Computed values

When Al(C2H5)2Cl* → Al(C2H5)2* + Cl* on Al/Sc-terminated Al3Sc(111) is calculated with r2SCAN+rVV10//rev-vdW-DF2 (remark: the same calculation in rev-vdW-DF2 missed its lab check; no saddle was found on the path), the forward barrier on the proposed reaction coordinate, measured from the adsorbed reactant is 0.09 eV and the maximum energy along the proposed reaction path, relative to the gas-phase reactant is -1.66 eV.

When Ru(CH3)(CO)2(ads) → Ru(CO)2(ads) + CH3(ads) on Ru(0001) is calculated with optB88-vdW//rev-vdW-DF2 (remark: the same calculation in rev-vdW-DF2 missed its lab check; no saddle, as the path falls straight to the products), the forward barrier on the proposed reaction coordinate, measured from the adsorbed reactant is 0.55 eV.

When the reaction Mo(CH2CHCH2)Cp(CO)2* → MoCp(CO)2* + CH2CHCH2* on Mo(321) is calculated with rev-vdW-DF2 (remark: this method missed its lab check; the barrier may be far too high, as the path may not begin at the reactant's lowest pose; no saddle was found on the path), the forward barrier on the proposed reaction coordinate, measured from the adsorbed reactant is 1.00 eV and the maximum energy along the proposed reaction path, relative to the gas-phase reactant is -4.69 eV.

When the reaction Rh(CH2CHCHCH2)(Cp)* → Rh(CH2CHCHCH2)* + (Cp)* on Rh(211) is calculated with RPBE//rev-vdW-DF2 (remark: no saddle, and the path may rise further), the forward barrier on the proposed reaction coordinate, measured from the adsorbed reactant is 0.04 eV and the maximum energy along the proposed reaction path, relative to the gas-phase reactant is -1.21 eV.